LiCoPO4 [Pnma] (element: Li) was studied in HSE, where its mean binding energy of the Li equals 4.41 eV, its mean voltage for removing all the Li equals 4.41 V, its swelling with the Li, against the emptied crystal equals 4.6 %, its energy above rivals with all the Li removed equals 69 meV per atom and its theoretical band gap with all the Li removed equals 3.01 eV.